Computed values

crystal	space group	functional	result
MgNi3B2	#181	r²SCAN	C11 356 GPa; C12 146 GPa; C13 101 GPa; C33 471 GPa; C44 66.3 GPa
VRh3Ga2	#123	r²SCAN	C11 368 GPa; C12 96.6 GPa; C13 180 GPa; C33 298 GPa; C44 116 GPa; C66 83.8 GPa
Ca2Ag2Ge	#15	r²SCAN	C46 7.5 GPa
NaTl3Cu4Te2O12	#12	r²SCAN	C11 98.4 GPa; C12 21.2 GPa; C13 26.8 GPa; C22 145 GPa; C23 62.7 GPa; C33 177 GPa
Hf2CoCu	#11	r²SCAN	C11 225 GPa; C12 120 GPa; C13 117 GPa; C22 217 GPa; C23 136 GPa; C33 177 GPa
LaZnSn2	#129	r²SCAN	C11 109 GPa; C12 37.6 GPa; C13 44.4 GPa; C33 68.5 GPa; C44 33.6 GPa; C66 48.4 GPa
Cu3(PO4)2	#2	r²SCAN	C11 172 GPa; C12 53.7 GPa; C13 63.5 GPa; C22 114 GPa; C23 53.9 GPa; C33 204 GPa
Cu3RhO6	#146	r²SCAN	C15 9.6 GPa